With RPA@r²SCAN, we obtain for V2Zn2MgO8 (C2/m) a mixing energy relative to Mg3V2O8 and Zn3V2O8 in the R-3m structure of -5.127 meV/atom.